[r2SCAN] Na₂ZnCl₄ (Pnma): high-frequency edge of the phonon DOS = 329 1/cm, highest zone-centre LO frequency = 329 1/cm, arithmetic mean of the phonon frequencies = 153 1/cm, θD (from mean phonon frequency) = 293 K, largest gap in the phonon spectrum = 32 1/cm, vibrational zero-point energy = 28.4 meV/atom
[r²SCAN+U] ZnCr₂O₄ (Fd3̄m): high-frequency edge of the phonon DOS = 704 1/cm, highest zone-centre LO frequency = 689 1/cm, arithmetic mean of the phonon frequencies = 404 1/cm, θD (from mean phonon frequency) = 775 K, largest gap in the phonon spectrum = 8 1/cm, vibrational zero-point energy = 75.1 meV/atom
[r²SCAN+U] CoInF₅ (C2/c): high-frequency edge of the phonon DOS = 645 1/cm, highest zone-centre LO frequency = 645 1/cm, arithmetic mean of the phonon frequencies = 261 1/cm, θD (from mean phonon frequency) = 500 K, largest gap in the phonon spectrum = 17 1/cm, vibrational zero-point energy = 48.5 meV/atom
[r²SCAN+U] MgFeRhO₄ (P4₁22): high-frequency edge of the phonon DOS = 654 1/cm, highest zone-centre LO frequency = 642 1/cm, arithmetic mean of the phonon frequencies = 385 1/cm, θD (from mean phonon frequency) = 738 K, largest gap in the phonon spectrum = 0 1/cm, vibrational zero-point energy = 71.5 meV/atom
[r2SCAN] Gd4Al4O11 (Pm): high-frequency edge of the phonon DOS = 755 1/cm, highest zone-centre LO frequency = 742 1/cm, arithmetic mean of the phonon frequencies = 376 1/cm, θD (from mean phonon frequency) = 722 K, largest gap in the phonon spectrum = 23 1/cm, vibrational zero-point energy = 70.0 meV/atom
[r2SCAN] MgIn2HfO6 (R3): high-frequency edge of the phonon DOS = 686 1/cm, highest zone-centre LO frequency = 683 1/cm, arithmetic mean of the phonon frequencies = 341 1/cm, θD (from mean phonon frequency) = 655 K, largest gap in the phonon spectrum = 37 1/cm, vibrational zero-point energy = 63.5 meV/atom
[r²SCAN+rVV10] Ag(NO₃)₂ (C2/c) (remark: has imaginary modes; may be too low, without LO-TO splitting): high-frequency edge of the phonon DOS = 1553 1/cm
[r2SCAN] pyrite-type OsSe₂ (remark: may be too low, without LO-TO splitting): high-frequency edge of the phonon DOS = 280 1/cm
[r2SCAN] RbCd(NO₂)₃ (R3): high-frequency edge of the phonon DOS = 1398 1/cm, highest zone-centre LO frequency = 1398 1/cm, arithmetic mean of the phonon frequencies = 443 1/cm, θD (from mean phonon frequency) = 851 K, largest gap in the phonon spectrum = 444 1/cm, vibrational zero-point energy = 82.5 meV/atom
[r²SCAN+rVV10] CsRb₂Au₃Sb₂ (R3̄m): high-frequency edge of the phonon DOS = 194 1/cm, highest zone-centre LO frequency = 194 1/cm, arithmetic mean of the phonon frequencies = 77 1/cm, θD (from mean phonon frequency) = 147 K, largest gap in the phonon spectrum = 22 1/cm, vibrational zero-point energy = 14.2 meV/atom
[r2SCAN] lithiotantite (LiTa₃O₈): high-frequency edge of the phonon DOS = 928 1/cm, highest zone-centre LO frequency = 927 1/cm, arithmetic mean of the phonon frequencies = 378 1/cm, θD (from mean phonon frequency) = 726 K, largest gap in the phonon spectrum = 98 1/cm, vibrational zero-point energy = 70.4 meV/atom
[r2SCAN] Ruddlesden-Popper K₃Zn₂F₇: high-frequency edge of the phonon DOS = 524 1/cm, highest zone-centre LO frequency = 484 1/cm, arithmetic mean of the phonon frequencies = 208 1/cm, θD (from mean phonon frequency) = 399 K, largest gap in the phonon spectrum = 0 1/cm, vibrational zero-point energy = 38.7 meV/atom